Computed values

We ran DFT (r2SCAN) on Zn substituting for Pt (site 5 of 7) in Pt7Ag5 in Cm (1 in 21) and found that its substitution energy E_sub is -0.97 eV.

We ran SevenNet-l3i5 (machine-learned potential) on substitutional Sb on the As site in As1 Pd2 Te1 in P2_1/c, no. 14 (sublattice concentration 1/8) (remark: doubtful: it relaxed to a cell whose proportions differ from the given one's by over 8%) and found that its substitution energy E_sub is -0.16 eV.

We ran DFT (r2SCAN) on substitutional Cd on the In site (site 1 of 5) in Cu11 In9 in P2/m, no. 10 (sublattice concentration 1/18) and found that its substitution energy E_sub is -0.09 eV.

We ran BEEF-vdW on substitutional Zn on the Ga site in Al2 As1 Ga2 Sb3 in P-4m2, no. 115 (sublattice concentration 1/8) and found that its substitution energy E_sub is 0.44 eV.

We ran DFT (PBEsol) on substitutional Lu on the Sc site (site 2 of 2) in Ge1 S3 Sc6 Se2 in C2/m, no. 12 (sublattice concentration 1/18) and found that its substitution energy E_sub is 0.08 eV.

When Te substituting for P in Al2PBi in I-42d (1 in 8) is calculated with r2SCAN+rVV10, the substitution energy E_sub is 1.38 eV.

When substitutional Ir on the Ru site in Mg7 Ru1 Y3 in P6_3/mmc, no. 194 (sublattice concentration 1/4) is calculated with hybrid DFT (HSE06), the substitution energy E_sub is -1.03 eV.

When Cl substituting for O in HfZr3O in R-3m (1 in 7) is calculated with DFT (r2SCAN) (remark: doubtful), the substitution energy E_sub is 4.38 eV.